isolated neutral B–Pb atom pair, minimum-energy electronic state among those found by scalar-relativistic r2SCAN → HOMO eigenvalue at an interatomic distance of 0.2 Å -2.31 eV, HOMO eigenvalue at an interatomic distance of 0.25 Å -2.40 eV, HOMO eigenvalue at an interatomic distance of 0.3 Å -2.89 eV, HOMO eigenvalue at an interatomic distance of 0.35 Å -3.67 eV, HOMO eigenvalue at an interatomic distance of 0.4 Å -4.17 eV, HOMO eigenvalue at an interatomic distance of 0.45 Å -4.99 eV
amorphous In-Ga-Zn oxide (In:Ga:Zn = 4:2:3), O atom (of a hydroxyl; neighbours In at 2.20 Å (which has 5 O), In at 2.25 Å (5 O); H at 0.972 Å; 0.97 Å from the defect) at an O vacancy holding two H (charge +2; as one H on metal and a hydroxyl; the missing O was bonded to 4 In; nearest metals In at 2.1 Å, In at 2.3 Å, In at 2.6 Å, In at 2.6 Å and In at 3.3 Å) by LAK ΔSCF on r2SCAN geometries (remark: a learned potential made the glass; without the cell's charged background, about 0.2 eV higher per unit of positive charge) → O 1s core-level shift (CLS) from the mean O binding energy in the pristine film 1.87 eV